Simulation summary

compound & symmetry & case & method & remark & result \\
\hline
baddeleyite-type hafnium(IV) oxide & - & complex of a substitutional Zr impurity at the Hf site and interstitial Cu, charge state +1 & r²SCAN & - & Q_O (Bader, single atom at r = 1.6 Å from the defect centre) -1.30 e; Q_O (Bader, single atom at r = 1.7 Å from the defect centre) -1.34 e; Q_O (Bader, single atom at r = 1.9 Å from the defect centre) -1.37 e; Q_O (Bader, single atom at r = 2.5 Å from the defect centre) -1.30 e; O Bader charge (mean of 2 atoms, 2.9 Å from defect centre) -1.29 e; Q_O (Bader, single atom at r = 3.0 Å from the defect centre) -1.28 e \\
hexagonal elemental ruthenium & P6$_{3}$/mmc & random distribution of Ni on the Ru sublattice, N$_{defects}$/N$_{sites}$ = 3.1/100 & LDA on PBEsol geometries & - & g(E$_{F}$), electronic density of states per atom at the Fermi level 0.88 states/(eV atom) \\
α-cristobalite SiO$_{2}$(101) surface with 4.9 single silanol groups per nm² & - & band of the N-H stretch of NH bonded to N and Ru (one mode per cell) at the reacting site after the step O-Ru(EtCp)* + N2H4 → O-Ru(NHNH2)* + EtCpH (earlier: Ru(EtCp)(dmpd) binds at O-H and loses dmpd as Hdmpd; dmpd = 2,4-dimethylpentadienyl), A$_{cell}$ = 1.6 nm² & GGA-PBEsol & the product may have lower forms & mean bond distance of the stretching bonds 1.033 Å \\
Mg/Cl/Si(100)-(2×1) (single Mg adatom, one Cl per dimer atom) & - & - & r2SCAN+rVV10 & this method missed its lab check on metal adatoms; one such structure, met by chance & adsorption energy vs. the gas-phase atom in the incorporated or restructured geometry -2.355 eV \\